First-principles data

r²SCAN on HSE06 geometries run on monoclinic hafnium oxide, Ca–vacancy defect pair (CaHf–VO), charge +1, spin 1/2, on the O site with 3 Hf at a mean 2.08 Å, about C1 symmetry, nucleus: O with 2 Hf at 2.12 to 2.23 Å and 1 Ca at 2.26 Å, with the most spin (remark: this charge is never the stable one; in a test radical the isotropic part was over 25% off the all-electron value) finished: isotropic ¹⁷O hyperfine coupling a = -85.8 MHz, axial ¹⁷O hyperfine coupling b (A∥ = a + 2b) = -110 MHz
r²SCAN on HSE06 geometries run on θ-alumina, N–vacancy defect pair (NO–VO), charge 0, spin 1/2, on the O site with 3 Al at a mean 1.83 Å and the O site with 4 Al at a mean 1.93 Å, about Cs symmetry, nucleus: O with 3 Al at 1.75 to 1.87 Å, 3.41 Å from the atom with the most spin, mean of 2 alike (remark: this charge is never the stable one; in a test radical the isotropic part was over 25% off the all-electron value) finished: isotropic ¹⁷O hyperfine coupling a = -9.15 MHz, axial ¹⁷O hyperfine coupling b (A∥ = a + 2b) = -2.28 MHz
r²SCAN on HSE06 geometries run on monoclinic zirconia, Hf–Mg defect pair (HfZr–MgZr), charge -1, spin 1/2, about C1 symmetry, nucleus: O with 1 Mg at 2.18 Å, 1 Zr at 2.20 Å and 1 Hf at 2.23 Å, with the most spin (remark: this charge is never the stable one; in a test radical the isotropic part was over 25% off the all-electron value) finished: isotropic ¹⁷O hyperfine coupling a = -90.9 MHz, axial ¹⁷O hyperfine coupling b (A∥ = a + 2b) = -117 MHz
PBEsol on HSE06 geometries run on α-quartz silica, N–Li defect pair (N_O–Li_i), charge -1, spin 1/2, about C1 symmetry, nucleus: O with 2 Si at 1.61 to 1.63 Å, 3.29 Å from the atom with the most spin (remark: this charge is never the stable one) finished: isotropic ¹⁷O hyperfine coupling a = -22.7 MHz, axial ¹⁷O hyperfine coupling b (A∥ = a + 2b) = -2.13 MHz, quadrupole coupling eQVzz/h of ¹⁷O = -5.32 MHz, net spin on the atom (in its Voronoi cell) = 0.030 electrons
HSE run on HfZrO4 (HZO) in Pc, N–Y defect pair (NO–YZr), polar orthorhombic phase, Hf and Zr in alternate (001) planes, charge +3, spin 1/2, on the O site with 1 Hf and 2 Zr at a mean 2.11 Å, about C1 symmetry, nucleus: O with 2 Hf at 2.06 to 2.36 Å and 2 Zr at 2.16 to 2.22 Å, 3.5 Å from the atom with the most spin finished: isotropic ¹⁷O hyperfine coupling a = -2.95 MHz, axial ¹⁷O hyperfine coupling b (A∥ = a + 2b) = -1.52 MHz, net spin on the atom (in its Voronoi cell) = 0.008 electrons, net p spin on the atom (in its PAW sphere) = 0.006 electrons
PBEsol on HSE06 geometries run on C-type yttrium oxide, Al–H defect pair (Al_Y–H_i), charge 0, spin 1/2, on the Y site with 6 O at a mean 2.28 Å, about C1 symmetry, nucleus: O with 4 Y at 2.23 to 2.31 Å and 1 H at 2.49 Å, 2.49 Å from the atom with the most spin (remark: this charge is never the stable one) finished: isotropic ¹⁷O hyperfine coupling a = -8.38 MHz, axial ¹⁷O hyperfine coupling b (A∥ = a + 2b) = -6.50 MHz, quadrupole coupling eQVzz/h of ¹⁷O = -0.57 MHz, net spin on the atom (in its Voronoi cell) = 0.040 electrons
HSE run on MgO in Fm-3m, vanadium (V, which isn't a vacancy) on Mg's site, charge +2, spin 1/2, about D4h symmetry, nucleus: O with 1 V at 1.99 Å and 5 Mg at 2.13 to 2.27 Å, 1.99 Å from the atom with the most spin, mean of 4 alike finished: isotropic ¹⁷O hyperfine coupling a = 0.23 MHz, axial ¹⁷O hyperfine coupling b (A∥ = a + 2b) = -5.23 MHz, quadrupole coupling eQVzz/h of ¹⁷O = -2.16 MHz, field-gradient asymmetry η = 0.57, net spin on the atom (in its Voronoi cell) = 0.021 electrons, net p spin on the atom (in its PAW sphere) = 0.010 electrons
DD-PBE0 on HSE06 geometries run on rutile tin dioxide, Ga–H defect pair (Ga_Sn–H_i), charge +1, spin 1/2, about C1 symmetry, nucleus: O with 2 Sn at 2.18 Å, 1 Ga at 2.25 Å and 1 H at 2.45 Å, with the most spin finished: isotropic ¹⁷O hyperfine coupling a = -51.0 MHz, axial ¹⁷O hyperfine coupling b (A∥ = a + 2b) = -133 MHz, quadrupole coupling eQVzz/h of ¹⁷O = -13.8 MHz, net spin on the atom (in its Voronoi cell) = 0.908 electrons
DD-PBE0 on HSE06 geometries run on rutile TiO2 in P42/mnm, Al on Ti's site next to Mg on Ti's site, charge 0, spin 1/2, about C1 symmetry, nucleus: O with 1 Ti at 1.80 Å, 1 Al at 1.85 Å and 1 Mg at 2.04 Å, 2.5 Å from the atom with the most spin (remark: a lower, rearranged state exists) finished: isotropic ¹⁷O hyperfine coupling a = 1.03 MHz, axial ¹⁷O hyperfine coupling b (A∥ = a + 2b) = -6.32 MHz, quadrupole coupling eQVzz/h of ¹⁷O = 1.60 MHz, net spin on the atom (in its Voronoi cell) = 0.039 electrons
r²SCAN on HSE06 geometries run on rutile germanium dioxide in P4_2/mnm, Cr atom occupying a Ge lattice site (CrGe), charge +1, spin 1/2, about D2h symmetry, nucleus: O with 3 Ge at 1.87 to 1.92 Å, 3.34 Å from the atom with the most spin, mean of 4 alike (remark: in a test radical the isotropic part was over 25% off the all-electron value) finished: isotropic ¹⁷O hyperfine coupling a = -0.61 MHz, axial ¹⁷O hyperfine coupling b (A∥ = a + 2b) = -0.25 MHz
PBEsol on HSE06 geometries run on hexagonal lanthanum oxide, Ni atom occupying a La lattice site (NiLa), charge -1, spin 1, about C3v symmetry, nucleus: O with 1 Ni at 2.00 Å and 3 La at 2.33 Å, 2.0 Å from the atom with the most spin finished: isotropic ¹⁷O hyperfine coupling a = -16.8 MHz, axial ¹⁷O hyperfine coupling b (A∥ = a + 2b) = -9.41 MHz, quadrupole coupling eQVzz/h of ¹⁷O = -4.13 MHz, net spin on the atom (in its Voronoi cell) = 0.118 electrons